crystal, case, functional, remark, result
reaction Mo((CH3)3CN)2(N(CH3)2)2* → Mo(CH3C(CH2)(CH3)N)((CH3)3CN)(N(CH3)2)2* + H* on Mo(110) precovered with 9.1 O per nm², surface cell area 1.75 nm², r²SCAN+rVV10//rev-vdW-DF2, "the same calculation in rev-vdW-DF2 missed its lab check on clean surfaces' barriers; the layer rearranges into a higher form than its reference, and a lower one may exist", E_a from the adsorbed reactant 1.36 eV
*Al(CH3)2F → *Al(CH3)2 + *F on the Al/Ni-terminated NiAl(110) facet, -, RPBE//rev-vdW-DF2, -, E_a from the adsorbed reactant 0.50 eV; E_TS relative to the gas-phase reactant 0.01 eV
reaction NH3* → NH2* + H* on Ru(0001) precovered with 2.0 tmm per nm², "1.02 nm² cell, tmm: trimethylenemethane", optB88-vdW//rev-vdW-DF2, the same calculation in rev-vdW-DF2 missed its lab check on clean surfaces' barriers, "E_a from the adsorbed reactant 1.15 eV; reverse activation energy relative to the separately adsorbed products 1.47 eV; E_TS(covered) − E_TS(clean), both relative to the gas phase 0.17 eV"
the reaction NH* → H* + N* on Ir(111) precovered with 7.8 NH per nm², 1.03 nm² cell, optB88-vdW//rev-vdW-DF2, the same calculation in rev-vdW-DF2 missed its lab check on clean surfaces' barriers, "E_a from the adsorbed reactant 1.01 eV; reverse activation energy relative to the separately adsorbed products 1.15 eV; E_TS(covered) − E_TS(clean), both relative to the gas phase 1.09 eV"